Calculated properties

| compound | system | method | remark | result |
|---|---|---|---|---|
| α-cristobalite SiO2(101) surface with 4.9 single silanol groups per nm² | C atom (in C4H10AlO; bonded to 3 H and Al) of the adsorbed product of the step O-H* + AlMe2(OiPr) → O-AlMe(OiPr)* + CH4, at a coverage of 0.61/nm² | HSE06 ΔSCF on r²SCAN+rVV10 geometries | not checked against measurements; the product may have lower forms | C 1s core-level shift (CLS) referenced to C coordinated by 3 H and Al in the free Al(CH3)2(OiPr) molecule -0.49 eV |
| Ru(0001) (clean surface) | C atom (in C10H9Ru; bonded to H, 2 C and Ru, and to Ru of the surface; one of 2 alike) of the adsorbed product of the step RuCp2 → C10H9Ru* + H* (RuCp2 dissociates at a C-H bond of a ring), at a coverage of 0.99/nm² | PBEsol ΔSCF on r²SCAN+rVV10 geometries | not checked against measurements; the product may have lower forms | chemical shift of the carbon 1s binding energy relative to C with one H, 2 C and one Ru as neighbours in ruthenocene vapour, with the surface's pre-adsorption work function added -0.46 eV |